Computed values

crystal  space group  functional  remark  energy of mixing from WO3 and WS3 in the Pm-3m structure [meV/atom]
OS5W2  I4/mmm  vdW-DF-C09  doubtful: the cell and its end members may not have kept one structure  38.79